Computed values

| compound | space group | theory | result |
|---|---|---|---|
| monoclinic Ba$_{3}$PoO$_{6}$ | P2$_{1}$/c | r²SCAN | shortest Po–O bond length 2.05 Å; shortest Ba–O bond length 2.56 Å |
| triclinic Zn$_{2}$Ga$_{2}$Al$_{3}$ | P$\bar{1}$ | r²SCAN | smallest zinc–zinc separation d$_{min}$ 2.60 Å; smallest gallium–gallium separation d$_{min}$ 2.67 Å; shortest Ga–Al bond length 2.68 Å; shortest Zn–Al bond length 2.68 Å |